First-principles data

Compound  Symmetry  Method  ΔE<sub>mix</sub> vs. P42/mnm CdSe and P42/mnm CdS [meV atom⁻¹]
Cd4Se3S  Amm2  hybrid DFT (HSE06)  4.299